Calculated properties

crystal, space group, case, method, remark, result
ZrLaTe3, C2/m, "neutral vacancy on the zirconium sublattice (V_Zr), supercell size: 30 atoms", optPBE-vdW, -, density of electronic states g(E) within roughly 0.4 eV on either side of the Fermi level 0.420 states/eV per atom
ZrYGe, I4/mmm, "arsenic incorporated on the germanium sublattice (As_Ge), site fraction 1/10", GGA-PBEsol, -, density of electronic states g(E) within roughly 0.4 eV on either side of the Fermi level 0.982 states/eV per atom
Zr3Hf2C2N3, R3m, "phosphorus incorporated on the carbon sublattice (P_C) (next to 3 Hf and 3 Zr), site fraction 1/8", vdW-DF-cx, doubtful: it includes the strain energy of another functional's geometry, substitutional energy 1.23 eV
AgCrP2S6, P2/c, -, r2SCAN+rVV10, not the ground state, average electron effective mass 1.48 m_e
ordered In0.75Al0.25As0.5Sb0.5, C2, "zinc incorporated on the aluminum sublattice (Zn_Al), site fraction 1/5", r²SCAN, -, theoretical largest energy gap near the Fermi level 0.248 eV; theoretical occupied-unoccupied gap 0.000 eV
Mg4Hf4SbAs3, Amm2, -, PET-OMat-S (machine-learned potential), -, G_VRH 30.52 GPa; Young's modulus (Voigt–Reuss–Hill average) 79.85 GPa; highest Γ-point phonon frequency of the simulation cell 299.8 1/cm; MgHfSb–MgHfAs mixing energy (I4/mmm endmembers as reference) 15.73 meV/atom; Poisson's ratio νH in the Hill approximation 0.308; isotropic aggregate VP 3.807 km/s
GeS2, P21/c, -, r2SCAN+D3(BJ), -, average electron effective mass 0.75 m_e
Cu2SiS3, Fdd2, "(010) surface, 11.0 Å film", DFT-LDA, -, ionisation energy 5.33 eV
ordered W0.75Mo0.25S1.75Te0.25, P3m1, "bismuth incorporated on the tellurium sublattice (Bi_Te), site fraction 1/4", rVV10, -, substitutional energy 1.18 eV
Pt3Ru2, R-3m, -, HSE, -, density of electronic states g(E) within roughly 0.2 eV on either side of the Fermi level 0.834 states/eV per atom
antiperovskite SnSr3O, Pm-3m, "tellurium incorporated on the tin sublattice (Te_Sn), site fraction 1/8", GGA-PBEsol, -, theoretical occupied-unoccupied gap 0.000 eV
(010)-oriented ordered Ge0.75Si0.25 surface, Pmc21, 13.7 Å thick hydrogen-passivated film, DFT-LDA, -, ionisation energy 4.32 eV
SnRu5Sc6, C2/m, "lutetium incorporated on the scandium sublattice (Lu_Sc) (9-fold site), site fraction 1/12", HISS, -, density of electronic states g(E) within roughly 0.4 eV on either side of the Fermi level 0.280 states/eV per atom
Ti4CN3, P2/c, "(110) surface, 7.6 Å film", r2SCAN+D3(BJ), -, electron work function 2.74 eV
(11-20)-oriented Ni3Fe4 surface, R3m, d_slab = 4.9 Å, r²SCAN, -, magnetic moment 2.04 μB/atom
CaTi2O4-type Al2MgO4, -, "tantalum incorporated on the magnesium sublattice (Ta_Mg), site fraction 1/10", GGA-PBEsol, -, total spin moment ms of the cell 1 Bohr magnetons; largest local magnetic moment (spin contribution) 0.500 Bohr magnetons
Bi6TeO12, R-3, -, HSE, -, theoretical largest energy gap near the Fermi level 3.812 eV; theoretical occupied-unoccupied gap 3.812 eV
ordered HfSnS2.5Se1.5, P3m1, "indium incorporated on the tin sublattice (In_Sn) (next to 3 S and 3 Se), site fraction 1/6", vdW-DF-C09, doubtful: it includes the strain energy of another functional's geometry, substitutional energy 0.37 eV
Cu5Rh4, I4/mmm, "nickel incorporated on the copper sublattice (Ni_Cu) (next to 4 Cu and 8 Rh), site fraction 1/15", HSE, -, density of electronic states g(E) within roughly 0.4 eV on either side of the Fermi level 0.702 states/eV per atom
Al2ZnPdSc4, R-3m, "neutral antisite zinc on the scandium sublattice (Zn_Sc) (next to 4 Al, 1 Pd and 3 Zn), supercell size: 32 atoms", GGA-PBEsol, -, density of electronic states g(E) within roughly 0.4 eV on either side of the Fermi level 0.691 states/eV per atom
(11-20)-oriented CrFrSe2 surface, R3m, d_slab = 7.7 Å, revTPSS, -, magnetic moment 0.75 μB/atom
Al5InSc6, Immm, "neutral vacancy on the scandium sublattice (V_Sc) (next to 6 Al, 2 In and 6 Sc), supercell size: 24 atoms", r²SCAN, -, density of electronic states g(E) within roughly 0.4 eV on either side of the Fermi level 0.566 states/eV per atom
Ga5P3As2, Imm2, "(100) surface, 3.9 Å film", r²SCAN, -, electron affinity χ 3.60 eV
AlB2-type ScB2, -, "lead incorporated on the scandium sublattice (Pb_Sc), doped with 4.17% lead", r²SCAN, -, unit-cell parameter a 3.140 Å; unit cell dimension c 3.567 Å; average of the 12 shortest interatomic distances from the doping site 2.670 Å; change in average atomic volume 0.994 %
CuSc2Si3, Fmmm, "lutetium incorporated on the scandium sublattice (Lu_Sc) (next to 2 Cu and 10 Si), site fraction 1/12", r²SCAN, -, substitutional energy -0.12 eV
KHI2, I4/mcm, "(100) surface, 7.9 Å film", HSE12s, -, electron affinity χ 1.87 eV
AuSbS2, P-1, "neutral Sb vacancy, 32-atom cell", r2SCAN+D3(BJ)-ATM, -, total spin moment ms of the cell 1 Bohr magnetons; largest local magnetic moment (spin contribution) 0.227 Bohr magnetons
zircon-type VLuO4, I41/amd, "sodium incorporated on the vanadium sublattice (Na_V), site fraction 1/6", GGA-PBEsol, -, substitutional energy 13.38 eV
HfNi2Ru4Zn, Amm2, -, HSE, -, S-wave velocity of the polycrystalline material 2.562 km/s; Debye temperature derived from elastic moduli 358.8 K
NiMgN, P42/mmc, "manganese incorporated on the magnesium sublattice (Mn_Mg), site fraction 1/8", GGA-PBEsol, -, density of electronic states g(E) within roughly 0.4 eV on either side of the Fermi level 0.581 states/eV per atom; total spin moment ms of the cell 0.093 Bohr magnetons; largest local magnetic moment (spin contribution) 2.346 Bohr magnetons; spin polarisation of the electronic states near the Fermi level -7.10 %
9R-BaGeO3, R-3m, -, GGA-PBEsol, -, elastic stiffness constant C33 313.0 GPa; elastic stiffness constant C44 48.73 GPa; highest Γ-point phonon frequency of the simulation cell 715.1 1/cm; Poisson's ratio νH in the Hill approximation 0.263; isotropic aggregate VP 5.714 km/s; S-wave velocity of the polycrystalline material 3.242 km/s
(11-20)-oriented δ-Ni2Al3 surface, -, d_slab = 8.0 Å, mTASK, doubtful, electron work function 4.54 eV